Simulation summary

Crystal; Space group; System; Theory; Result
Li2BaI4; C2/m; -; LC-ωPBE; lowest zone-center optical phonon frequency (negative if imaginary) 22.04 cm⁻¹
B2CaS4; Cccm; -; DFT (r2SCAN); "lowest zone-center optical phonon frequency (negative if imaginary) 87.87 cm⁻¹; mean high-frequency relative permittivity 4.979; polarization-averaged long-wavelength refractive index 2.231"
BiNaSrZn; F-43m; constrained to the NaSrHgBi lattice; SevenNet-0 (machine-learned potential); lowest zone-center optical phonon frequency (negative if imaginary) 46.42 cm⁻¹
Lu2MgOY; P4/mmm; -; DFT (PBEsol); "lowest zone-center optical phonon frequency (negative if imaginary) 95.96 cm⁻¹; phonon-limited basal-plane resistivity at 300 K 30.04 micro-ohm cm; phonon contribution to the c-axis resistivity at 300 K 30.11 micro-ohm cm; λe-ph 0.268; electron mean free path at 300 K 7.583 nm"